Computed values

TASK predicts that an S vacancy near the interface of amorphous SiO2 on one-layer MoS2 (distance to interface 1 = 1.5 Å, in 1L-MoS2) (remark: one site in one model; includes a wider rearrangement of the stack; a broken-symmetry spin state; the same calculation in HSE06 missed its lab check) has a transition level above valence band of monolayer MoS2 (0/-1) of 1.44 eV.

HISS gives a Ge-centred dangling bond with Si₂Ge back-bonds near the SiO2/Si0.25Ge0.75(001) interface with Si0.25Ge0.75 at its own relaxed lattice constant (0.9 Å into the Si0.25Ge0.75 from interface 1, Fermi level at the VBM of Si0.25Ge0.75, against H2 molecules) (remark: one site in one model; not checked against measurements) a formation energy from the H-passivated site (charge +1) of 1.42 eV, a formation energy from the H-passivated site (charge 0) of 1.06 eV and a formation energy from the H-passivated site (charge -1) of 1.56 eV.